{"compound": "rhombohedral Nb3Ru4In", "space_group": "R-3m, No. 166", "system": "ε_biax = +1.5% in the (0001) plane", "method": "HSE", "electronic DOS in a window of about ±0.2 eV centered on the Fermi energy [states/eV per atom]": 0.739, "strain-induced change in total energy [meV per atom]": 9.123, "direction-averaged in-plane stress σ_ip (positive for tension) [GPa]": 5.826}
{"compound": "monoclinic La3Tl4Sn2", "space_group": "C2/m, No. 12", "method": "WC", "electronic DOS in a window of about ±0.2 eV centered on the Fermi energy [states/eV per atom]": 0.334}
{"compound": "cubic Sb", "space_group": "Fm-3m, No. 225", "method": "GGA-PBEsol", "electronic DOS in a window of about ±0.2 eV centered on the Fermi energy [states/eV per atom]": 0.689, "average Fermi velocity [10⁵ m/s]": 14.10}
{"compound": "rhombohedral Ti3MoN4", "space_group": "R-3m, No. 166", "system": "ε_biax = +1% in the (0001) plane", "method": "r²SCAN", "electronic DOS in a window of about ±0.2 eV centered on the Fermi energy [states/eV per atom]": 0.465, "strain-induced change in total energy [meV per atom]": 2.759, "direction-averaged in-plane stress σ_ip (positive for tension) [GPa]": 4.833}
{"compound": "MnV5Cr2", "space_group": "I4/mmm", "method": "r²SCAN", "remark": "doubtful: a missing or small moment may come from starting with too little spin, or none", "electronic DOS in a window of about ±0.2 eV centered on the Fermi energy [states/eV per atom]": 1.065, "Voigt–Reuss–Hill shear modulus [GPa]": 36.71, "VRH Young's modulus [GPa]": 104.5, "single-crystal elastic constant C11 [GPa]": 370.9, "single-crystal elastic constant C12 [GPa]": 160.2, "single-crystal elastic constant C13 [GPa]": 157.0}
{"compound": "hexagonal MnWC2", "space_group": "P63/mmc, No. 194", "system": "using the MnWN2 cell parameters", "method": "HSE", "electronic DOS in a window of about ±0.2 eV centered on the Fermi energy [states/eV per atom]": 0.142, "largest atomic spin magnetic moment [μ_B]": 3.003}
{"compound": "orthorhombic TiW2Al6", "space_group": "C222, No. 21", "system": "under an applied pressure of 6 GPa", "method": "vdW-DF", "electronic DOS in a window of about ±0.2 eV centered on the Fermi energy [states/eV per atom]": 0.782}
{"compound": "Hf2Pt3Cu3", "space_group": "Pmmm", "method": "LDA", "electronic DOS in a window of about ±0.2 eV centered on the Fermi energy [states/eV per atom]": 0.710}